1. CuAu-I ordered InGaAs2 [P-4m2], Be on Ga's site next to S on As's site, In and Ga in alternate (001) planes (the real alloy is mostly random), charge 0: DFT-r2SCAN (remark: such values missed their lab check; one k-point can split like atoms by about 0.3 eV) initial-state As 3d core-level shift (CLS) in binding energy vs. pristine bulk, mean over 2 atoms 2.9 Å from the defect centre -0.24 eV, initial-state chemical shift of the arsenic 3d binding energy for one atom 3.0 Å from the centre of the defect, referenced to the perfect lattice -0.25 eV, initial-state As 3d core-level shift (CLS) in binding energy vs. pristine bulk, mean over 2 atoms 4.2 Å from the defect centre 0.05 eV, initial-state As 3d core-level shift (CLS) in binding energy vs. pristine bulk, mean over 2 atoms 5.4 Å from the defect centre 0.09 eV
2. α-aluminum(III) oxide, Si–Mg complex (Si_Al–Mg_Al), charge +1, spin 1/2, about C1 symmetry, nucleus: Si with 6 O at 1.76 to 1.89 Å, part of the defect, 5.56 Å from the atom with the most spin: PBEsol on HSE06 geometries (remark: the isotropic part lacks core polarization) isotropic HFCC of ²⁹Si 0.12 MHz, axial spin-dipolar term b of the ²⁹Si A-tensor (A∥ = a_iso + 2b) -0.06 MHz
3. VSi2 (vanadium disilicide) [P6_222], bound O–vacancy pair, with the vacancy on the V site,: PBEsol on rescaled r2SCAN geometries (remark: not checked against measurements) log10 of the vacancy concentration per host atom required to trap 50% of the O at 100 °C -25.2, log10 of the vacancy concentration per host atom required to trap 50% of the O at 400 °C -14.2, log10 of the vacancy concentration per host atom required to trap 50% of the O at 800 °C -9.1
4. a-In–Ga–Zn–O with cation ratio In:Ga:Zn = 1:3:6, Zn atom (bonded to 4 O; 3.75 Å from the defect) at an O vacancy with one H 4.2 Å away (charge -1; as H on metal; the missing O was bonded to 1 Ga and 3 Zn; the metals nearest to the vacant site are Zn at 1.4 Å, Zn at 1.4 Å, Zn at 1.6 Å, Zn at 3.4 Å and Zn at 3.4 Å): DFT-r2SCAN (remark: such values missed their lab check; a learned potential made the glass; metals trap two of the electrons, and in HSE06 such forms are almost never as stable as charge +1) ⁶⁷Zn NMR quadrupolar coupling parameter C_Q 21.4 MHz, asymmetry ηQ of the quadrupole coupling tensor 0.09
5. the transition state of the gas-phase ligand exchange W(CH3)6 + SiH2Cl2 → W(CH3)5Cl + SiH2ClCH3, singlet path: ωB97X-D3(BJ) magnitude of the imaginary vibrational frequency 168 cm⁻¹, sum of Hirshfeld atomic charges Σq over the fragment from reactant 1 0.17 e
6. a-In–Ga–Zn–O with cation ratio In:Ga:Zn = 3:1:1, O atom (bonded to 3 In and 1 Zn; 3.71 Å from the defect) at an O vacancy holding two H (charge 0; as two H on metals; the missing O was bonded to 3 In and 1 Zn; nearest metals In at 2.1 Å, In at 2.1 Å, Zn at 2.3 Å, In at 2.5 Å and Zn at 2.9 Å): DFT-r2SCAN (remark: not checked against measurements; a learned potential made the glass; with the core hole its sign may differ) ΔEB(O 1s, initial state) with respect to the pristine-film O average 0.30 eV, ΔEB(O 1s, initial state) with respect to the same site in the defect-free cell -0.06 eV
7. dimerized Si(100) slab (2×1 reconstruction, one terminal H per dimer atom), band of the Si-N stretch of N bonded to two C and Si (mixed with the N-C stretch of CH3 bonded to N; N-C stretch of CH2 bonded to C and N; one mode per cell) at the reacting site after the step Si-H* + Hf(NEtMe)4 → Si-NEtMe* + HfH(NEtMe)3, simulation cell of 1.2 nm²: DFT-PBEsol (remark: the product may have lower forms) harmonic frequency ω 668 cm⁻¹
8. Si0.5Ge0.5(100), with OH on each dimer's Si and H on its Ge, on alternate sides of the row, surface O atom (bonded to H and Si, and to Hf of the adsorbate; donating an H bond to O; 0.2 Å above the adsorbate-free surface's top heavy atom) beside intact adsorbed Hf(NMe2)4, coverage 0.82 per nm²: PBEsol ΔSCF on r2SCAN+rVV10 geometries (remark: its lab check passed, but had no case like this; one random arrangement of the alloy; at best metastable, as a reacted form is lower) EB(O 1s) (adsorbate-free surface E_vac = 0, calibrated to one experimental line) 536.33 eV